{"compound": "C16H20CaO12P2", "space_group": "P-1", "method": "r²SCAN+rVV10", "mean Ca on-site force constant [N/m]": 150, "mean H on-site force constant [N/m]": 230, "mean C on-site force constant [N/m]": 794, "mean P on-site force constant [N/m]": 960, "mean O on-site force constant [N/m]": 445}
{"compound": "Ba3Rh2HfO9", "space_group": "P-3m1", "method": "r2SCAN", "mean Ba on-site force constant [N/m]": 110, "mean Rh on-site force constant [N/m]": 429, "mean Hf on-site force constant [N/m]": 294, "mean O on-site force constant [N/m]": 149}
{"compound": "V2O3F", "space_group": "Amm2", "method": "r²SCAN+U", "mean V on-site force constant [N/m]": 347, "mean O on-site force constant [N/m]": 211, "mean F on-site force constant [N/m]": 119}
{"compound": "C5H8F4N2O", "space_group": "C2/c", "method": "r²SCAN+rVV10", "mean C on-site force constant [N/m]": 794, "mean H on-site force constant [N/m]": 229, "mean O on-site force constant [N/m]": 396, "mean N on-site force constant [N/m]": 495, "mean F on-site force constant [N/m]": 183}
{"compound": "AlTi4N3", "space_group": "P63/mmc", "method": "r2SCAN", "mean Al on-site force constant [N/m]": 111, "mean Ti on-site force constant [N/m]": 258, "mean N on-site force constant [N/m]": 262}
{"compound": "K4Y3SbSe8", "space_group": "R-3m", "method": "r²SCAN+rVV10", "mean K on-site force constant [N/m]": 37, "mean Y on-site force constant [N/m]": 116, "mean Sb on-site force constant [N/m]": 86, "mean Se on-site force constant [N/m]": 84}
{"compound": "barium hexahydroxocuprate(II)", "space_group": "P2_1/c", "method": "r2SCAN", "mean Ba on-site force constant [N/m]": 105, "mean Cu on-site force constant [N/m]": 229, "mean O on-site force constant [N/m]": 329, "mean H on-site force constant [N/m]": 261}
{"compound": "Rb2MnTe2", "space_group": "Ibam", "method": "r²SCAN+rVV10", "mean Rb on-site force constant [N/m]": 26, "mean Mn on-site force constant [N/m]": 86, "mean Te on-site force constant [N/m]": 69}